Calculations on KBr2Cl (P4/mmm) with PET-MAD-S 1.6 (machine-learned potential) yield a formation enthalpy of -1.20 eV per atom.